DFT results

At the r²SCAN level, SnGa₂La₂ (space group P4/mbm) shows a width of the hyperbolic region of 0.00 eV and a mean imaginary part of the interband dielectric function from 800 to 2500 nm of 42.
At the r²SCAN level, Al₂Au₄Hf (space group R-3m) shows a width of the hyperbolic region of 0.00 eV and a mean imaginary part of the interband dielectric function from 800 to 2500 nm of 44.
At the r2SCAN+rVV10 level, Ba4Sb2N (space group I4/mmm) shows a width of the hyperbolic region of 0.22 eV and a mean imaginary part of the interband dielectric function from 800 to 2500 nm of 1.9.
According to r²SCAN, Ga₃ZnPd₄La₂ (space group P-4m2) has a width of the hyperbolic region of 0.00 eV and a mean imaginary part of the interband dielectric function from 800 to 2500 nm of 39.
At the r²SCAN level, LaAu4Al (space group Cmmm) shows a width of the hyperbolic region of 0.00 eV and a mean imaginary part of the interband dielectric function from 800 to 2500 nm of 35.
At the r²SCAN level, Ga₃Pd₂Ca (space group P6/mmm) shows a width of the hyperbolic region of 0.00 eV and a mean imaginary part of the interband dielectric function from 800 to 2500 nm of 32.
According to r²SCAN, SrRh2Zn2 (space group I4/mmm) has a width of the hyperbolic region of 0.00 eV and a mean imaginary part of the interband dielectric function from 800 to 2500 nm of 38.
According to r²SCAN, Ga₄ZnBa₂Si₃ (space group P-4m2) has a width of the hyperbolic region of 0.43 eV and a mean imaginary part of the interband dielectric function from 800 to 2500 nm of 29.
According to r²SCAN, NiAl2Si (space group P-3m1) has a width of the hyperbolic region of 0.00 eV and a mean imaginary part of the interband dielectric function from 800 to 2500 nm of 19.
According to r²SCAN, ordered CaPt₂Ga₀.₅Al₁.₅ (space group P-4m2) has a width of the hyperbolic region of 0.00 eV and a mean imaginary part of the interband dielectric function from 800 to 2500 nm of 48.
At the r²SCAN level, Zn₃Ir₂Ca (space group P6/mmm) shows a width of the hyperbolic region of 0.15 eV and a mean imaginary part of the interband dielectric function from 800 to 2500 nm of 28.
At the r²SCAN level, Sn₄PdIr₃Mg₂ (space group P-4m2) shows a width of the hyperbolic region of 0.00 eV and a mean imaginary part of the interband dielectric function from 800 to 2500 nm of 34.